First-principles data

dinickel silicide in #62, interstitial Ar diffusion, at the highest saddle along [010] from the kick-out minimum (Ar in the Si site), Ar with 5 Ni and 3 Si nearest neighbours, displaced Ni host atoms; DFT-r2SCAN; ħω of Ar (softer of two modes perpendicular to the path, fixed host): 26 meV; higher vibrational energy ħω of Ar perpendicular to the migration path (host atoms fixed): 40 meV
tantalum nitride in #189, Ar_{i}, most stable position, Ar coordination: 4 Ta + 6 N; DFT-r2SCAN; ħω_min of the three Ar normal modes (frozen host): 50 meV; ħω_2 of Ar in the frozen host (ω_1 ≤ ω_2 ≤ ω_3): 51 meV; highest vibrational mode energy ħω of Ar (host atoms fixed): 55 meV